CaAg₂SiSe₄ [I222], lithium at the calcium position (Li_Ca) by r²SCAN+rVV10 with HSE06 band edges (remark: Its formation energy is below zero at every Fermi level, so either the crystal takes up this defect in bulk, or a competing phase that would limit it isn't listed) → transition level above valence band (0/-1) 0.02 eV, transition level below conduction band (0/-1) 0.78 eV
BaAl₂(P₂O₇)₂ [P1̄], oxygen self-interstitial (Oᵢ) by HSE06 hybrid DFT → transition level above valence band (-1/-2) 2.77 eV, transition level below conduction band (-1/-2) 4.71 eV
Na2Ba2UO2S4 [P-1], N on S's site, site 2i at 0.1 0.2 0.62, in the growth that favours it most by r²SCAN with HSE06 band edges → formation energy with Fermi level at valence band top (charge +1) 3.35 eV, formation energy with Fermi level at valence band top (charge 0) 3.67 eV, formation energy with Fermi level at valence band top (charge -1) 4.53 eV
Mo₄CrSi₃ [I4/mcm], (101) facet, top layer Mo, then Si by r2SCAN meta-GGA → tensile surface stress averaged over directions 1.4 N/m
CaIn₂P₂ [P6₃/mmc], (101̄0) facet, top layer In (out of InP), then P (out of InP) and Ca by r2SCAN meta-GGA → work function 3.45 eV
Ba₂HfSe₂S₂ [I4/mmm], vacancy on the sulfur sublattice (V_S) by r²SCAN+rVV10 with HSE06 band edges (remark: further charges may be stable) → transition level above valence band (+2/+1) 1.38 eV, transition level below conduction band (+2/+1) 0.02 eV, transition level above valence band (+1/0) 1.40 eV, transition level below conduction band (+1/0) 0.01 eV
BaGeS₃ [P2₁/c], (001) facet, top layer BaS, then S, from the bulk band edges by r²SCAN+rVV10 → ionization potential 5.17 eV
ZrSi₂ (zirconium disilicide) [Cmcm], dilute W impurity by r2SCAN meta-GGA (remark: it replaces Zr) → heat of solution at saturation 1.88 eV, change of volume -8.3 Å³ per solute atom
LiNbO3-type zinc metagermanate [R3c], antimony at the germanium position (Sb_Ge), at the allowed chemical potentials that minimize its formation energy by r²SCAN with HSE06 band edges → formation energy with Fermi level at valence band top (charge +1) -2.57 eV, formation energy with Fermi level at valence band top (charge 0) 1.09 eV
TaVC [P3̄m1], random solid solution by r2SCAN meta-GGA → formation energy -0.58 eV per atom
ilmenite-type magnesium metagermanate [R3̄] by r2SCAN meta-GGA → energy above hull 9 meV/atom, cohesive energy 5.16 eV/atom, density 4.96 g/cm³ [observed: density 4.97 g/cm³ (ilmenite)]
NbO₂ (niobium dioxide) [C2/m], (001) facet, top layer O, then Nb by r2SCAN meta-GGA → tensile surface stress averaged over directions 0.5 N/m
MgHgZn2Se4 [I-42m], Mn on Mg's site by r²SCAN+rVV10 with HSE06 band edges (remark: Its formation energy is below zero at every Fermi level, so either the crystal takes up this defect in bulk, or a competing phase that would limit it isn't listed) → unpaired electrons (charge +1) 4, unpaired electrons (charge 0) 5
(CoₓCu₁₋ₓ)₂MnSn (x = 0.25) [Fm3̄m], random solid solution by r2SCAN meta-GGA → mean nearest neighbour distances (Co–Mn) 2.64 Å, mean nearest neighbour distances (Co–Sn) 2.65 Å, mean nearest neighbour distances (Cu–Mn) 2.67 Å, mean nearest neighbour distances (Cu–Sn) 2.67 Å
Sr₂N (strontium subnitride) [R3̄m], (0001) facet, top layer Sr, then N by r²SCAN+rVV10 → outer atoms move out from slab middle (Sr) -0.07 Å
icosahedral boron arsenide (B₆As), (011̄2) facet, top layer 3 B, then As by r2SCAN meta-GGA → surface energy 2.36 J/m²